We ran r2SCAN+rVV10 on PdMnSi (space group #189) and found that its mean density of states in a window of roughly ±0.2 eV centred on E_F is 0.517 states/eV per atom, its spin polarization around the Fermi energy is -58.81 % and its maximum site-projected spin moment is 3.030 μB. We ran GGA-PBEsol on WSiC₂ (space group #122) (-2% biaxial strain in the (001) plane) and found that its mean density of states in a window of roughly ±0.2 eV centred on E_F is 0.599 states/eV per atom, its strain-induced change in total energy is 8.870 meV atom⁻¹ and its mean in-plane stress σ_∥ (positive = tensile) is -6.128 GPa.